First-principles data

DFT (PBEsol) predicts that CsB₃S₅ [P1] has a shear sound speed (polycrystalline) of 1.933 km s⁻¹ and a θD from elastic constants of 226.0 K.

GAM predicts that Mg₆NPAs₂ [Fm3̄m] has a speed of sound (longitudinal, polycrystalline) of 6.128 km s⁻¹, a shear sound speed (polycrystalline) of 3.580 km s⁻¹ and a θD from elastic constants of 446.6 K.

optB88-vdW predicts that Y2SbTe [R3m] has a N(E) within ~0.2 eV of EF of 0.637 states/eV per atom and an average Fermi velocity of 3.330 10⁵ m/s.

DFT (PBEsol) predicts that CuScY [I4mm] (at the lattice parameters of YScAg) has a net spin moment of 0.07 Bohr magnetons per atom.

DD-RSH-CAM predicts that PbCaSr₂Te₄ [P2/m] has a calculated bandgap energy of 2.84 eV.

hybrid DFT (HSE06) gives Sn₂BO₃Br [P321] (at the lattice parameters of Pb₂BO₃Br) a calculated bandgap energy of 3.57 eV.

GFN1-xTB (tight binding) predicts that ε-TiO ((101̄0)-plane biaxial strain: -1.6%) (remark: without LO-TO splitting) has an ω_max(Γ) of 490 cm^-1.

PET-OMat-S (machine-learned potential) gives Au₃VY₂ [R3̄m] (remark: without LO-TO splitting) an ω_max(Γ) of 228 cm^-1.

DFT (PBEsol) gives SnSi4C5 [I-4m2] a polycrystalline shear modulus in the Voigt-Reuss-Hill approximation of 154.9 GPa, an isotropic Young's modulus in the Voigt–Reuss–Hill (VRH) scheme of 369.8 GPa, a single-crystal elastic constant C11 of 447.0 GPa, a single-crystal elastic constant C12 of 29.44 GPa and a single-crystal elastic constant C13 of 129.9 GPa.

hybrid DFT (HSE06) predicts that AlIn₂Cu₃O₆ [C2/m] (remark: doubtful: it includes the strain energy of another functional's geometry) has a formation energy from the elements of -1.51 eV per atom.

PET-OMat-S (machine-learned potential) gives Sn₆AuNi₅ [R3̄] (pressurized to 12 GPa) (remark: without LO-TO splitting) an ω_max(Γ) of 295 cm^-1.

GFN1-xTB (tight binding) predicts that Rh₇V [Fm3̄m] has a polycrystalline shear modulus in the Voigt-Reuss-Hill approximation of 123.2 GPa, an isotropic Young's modulus in the Voigt–Reuss–Hill (VRH) scheme of 305.2 GPa, a single-crystal elastic constant C11 of 326.2 GPa, a single-crystal elastic constant C12 of 128.9 GPa, a single-crystal elastic constant C44 of 143.0 GPa and a polycrystalline Poisson's ratio ν (Hill average) of 0.239.